DFT results

the reaction CHC(O)O* + O* → CC(O)O* + OH* on Rh(100) / RPBE//rev-vdW-DF2 (remark: not checked against measurements) / energy of reaction with all species adsorbed separately: -0.18 eV
Q³ α-cristobalite SiO2(101) surface (4.9 SiOH nm⁻²), band of the O-H stretch of hydrogen-bonded OH bonded to Si (the 2nd highest in wavenumber of 3 such; one mode per cell) at the reacting site after the step O-SiMe3* + Sn(NMe2)4 → O-Sn(NMe2)3* + SiMe3(NMe2) (earlier: SiMe3(NMe2) binds at O-H and loses NMe2 as HNMe2), 1.6 nm² cell / rev-vdW-DF2 (remark: not checked against measurements; the product may have lower forms) / IR intensity per cell with the field normal to the surface: 290 km/mol
H*-assisted removal of one ligand from Mo(acac)2* as Hacac* to leave Mo(acac)* on Mo(111), Hacac: acetylacetone (enol), acac: acetylacetonate / rev-vdW-DF2 (remark: this method puts whole depositions too far uphill) / energy of reaction with all species adsorbed separately: 0.88 eV
m-HfO2(-111) fluorinated to 18.3 F per nm², etch step HCl(g) → Cl (on 1 Hf) + H (on 1 O), with the surface's Hf-F and Hf-F formed, and O-Hf and Hf-F parted (HCl splitting its H-Cl bond, starting over Hf and O), 1.31 nm² cell / r2SCAN+rVV10 (remark: not checked against measurements; a higher saddle may lie on the way; the saddle covers only a later part of the step; the surface is metastable, as it has a lower form) / activation barrier relative to the adsorbed state: 1.01 eV / apparent activation barrier relative to the separated reactants: 0.61 eV / effective barrier, defined as the largest rise from any state to a later state: 1.01 eV
gas-phase dissociation WCl4(OiPr)2⁺ → WCl4(OiPr)⁺ + OiPr / ωB97M-V//ωB97X-D3(BJ) (remark: not checked against measurements; the ion is at best metastable) / ΔE_diss(0 K): 1.68 eV
gaseous Nb(SiMe3)Cl4, name: tetrachloro(trimethylsilyl)niobium / ωB97M-V without VV10//ωB97X-D3(BJ) (remark: not checked against measurements) / mean electronic polarisability at zero frequency: 25.3 Å3
hexagonal La2O3 (P-3m1), Y on La's site next to Y on La's site, charge -1, spin 1/2, about C1 symmetry, nucleus: Y with 7 O at 2.23 to 2.78 Å, part of the defect, 7.2 Å from the atom with the most spin / r2SCAN on HSE06 geometries (remark: the defect's images may have set the spin's place; the isotropic part lacks core polarization) / isotropic hyperfine constant a of yttrium-89: 0.22 MHz / anisotropic ⁸⁹Y hyperfine parameter b (A∥ = a + 2b): 0.02 MHz
ZrSi2 (Cmcm), Pt migration by the vacancy mechanism, on Zr's site, paired with a vacancy of Zr, axes c < a < b / optB86b-vdW on r2SCAN geometries (remark: not checked against measurements; activation energies built on it missed their lab check) / energy barrier for migration parallel to [100]: 3.29 eV / upper-bound migration barrier for diffusion in the (010) plane: 3.68 eV / upper bound on the 3D migration barrier: 4.76 eV / maximum saddle-point energy of the dopant-moving jumps, with the lowest dopant–vacancy pair as zero: 3.29 eV
α-Al2O3, complex of an interstitial Cu atom and a Ga dopant on an Al site, charge +3, spin 1, about C1 symmetry, nucleus: O with 1 Cu at 1.90 Å, 3 Al at 1.90 to 2.11 Å and 1 Ga at 2.20 Å, 1.9 Å from the atom with the most spin / PBEsol on HSE06 geometries / ¹⁷O isotropic hyperfine coupling constant: -14.4 MHz / ¹⁷O dipolar hyperfine coupling T (A∥ = a_iso + 2T): -15.0 MHz / ¹⁷O quadrupolar coupling constant CQ: -3.56 MHz / spin density integrated over the atom's Voronoi cell: 0.170 electrons
clean Si(111)-2×2 with adatoms, reaction Si3H8(g) → Si3H7* + H* (dissociative adsorption; Si3H7 goes to the Si rest atom and H to the Si adatom) at an adatom and the nearest rest atom (bare Si and bare Si), 1.54 nm² cell / transition-state theory on r2SCAN+rVV10 (remark: this method missed its lab check on barriers; a lower path may exist) / log10(k/s⁻¹) from the adsorbed state at 800 °C: 9.1 / log10(k/s⁻¹) from the adsorbed state at 1000 °C: 9.5
hydroxylated rutile SnO2(110) slab, 4.7 terminal OH and 4.7 μ-OH per nm², Si atom (in SiH3; bonded to 3 H, and to O of the surface) of the adsorbed product of the step O-H* + SiH3(NiPr2) → O-SiH3* + HNiPr2, coverage 0.78 per nm² / HSE06 ΔSCF on r2SCAN+rVV10 geometries (remark: not checked against measurements; the product may have lower forms) / ΔEB(Si 2p3/2) relative to gaseous SiH3(NiPr2) (reference Si bound to 3 H and N): -0.28 eV
amorphous In-Ga-Zn oxide (In:Ga:Zn = 5:1:6), O atom (bonded to 2 In and 2 Zn at 1.94 to 2.21 Å), defect-free, quenched sample 5 / LAK on r2SCAN geometries (remark: such values missed their lab check; a learned potential made the glass) / C_Q(¹⁷O): 1.77 MHz